## the aqueous cleavage of the Mo-O bond of MoO2(OH)-OMoO2OH (a cluster model of MoO3) by HF, 3 further explicit waters, etchant at 1 mol/L, a path on which the metal first binds the new group
ωB97M-V/SMD//B3LYP-D4 results
remark: this method missed its lab check; the metal has fewer neighbors than in many solids, so may react far more easily than its film; the metal may hold too few waters; ωB97M-V's barriers on metals are below measured ones; forms with a further bridge, which can be much lower, were left out
implicit solvation contribution to the free energy barrier at 25 °C: -29.4 kJ/mol
zero-point component ΔE_ZPE of the Gibbs activation energy at 25 °C: -12.1 kJ/mol
thermal enthalpy term ΔH‡_therm of the Gibbs energy of activation at 25 °C: -1.4 kJ/mol
entropic barrier −TΔS‡ at 25 °C: 1.9 kJ/mol